## ErCo(CN)6 (space group P63/mmc)
r2SCAN results
per-axis rms displacement of Er atoms from equilibrium at 0 K: 0.032 angstrom
per-axis rms displacement of Co atoms from equilibrium at 0 K: 0.038 angstrom
per-axis rms displacement of C atoms from equilibrium at 0 K: 0.065 angstrom
per-axis rms displacement of N atoms from equilibrium at 0 K: 0.080 angstrom

## Ba2SrGa2As4 (space group C2/m), at 600 K
r2SCAN+rVV10 results
frequency at 50% cumulative lattice thermal conductivity: 40 cm-1
frequency at 90% cumulative lattice thermal conductivity: 95 cm-1

## CaAg2Te2 (space group P-3m1)
r2SCAN+rVV10 results
F_vib(50 K): 16 meV/atom
F_vib(100 K): 7 meV/atom
F_vib(200 K): -25 meV/atom
F_vib(298 K): -69 meV/atom
F_vib(600 K): -248 meV/atom
F_vib(1000 K): -546 meV/atom

## BaCa6O(PO4)4 (space group R-3m), electrons in the conduction band
r2SCAN + spin-orbit coupling results
S at carrier concentration 1e+18 cm⁻³ and T = 900 K: -577 uV/K
S at carrier concentration 1e+19 cm⁻³ and T = 900 K: -380 uV/K
S at carrier concentration 1e+20 cm⁻³ and T = 900 K: -191 uV/K
S at carrier concentration 1e+21 cm⁻³ and T = 900 K: -47 uV/K